[HSE06 hybrid DFT] In3AlAs4 in P-43m, Pd substitutional on In, an ordered alloy: closest palladium–arsenic distance, charge state +1 = 2.44 Å, Pd displacement from the ideal lattice site, charge state +1 = 0.08 Å
[DD-RSH-CAM] Al2SbAs in P-4m2, Pd substitutional on Al, an ordered alloy: closest palladium–arsenic distance, charge state +1 = 2.43 Å, Pd displacement from the ideal lattice site, charge state +1 = 0.40 Å, closest palladium–arsenic distance, charge state 0 = 2.48 Å, Pd displacement from the ideal lattice site, charge state 0 = 0.27 Å, closest palladium–arsenic distance, charge state -1 = 2.51 Å, Pd displacement from the ideal lattice site, charge state -1 = 0.08 Å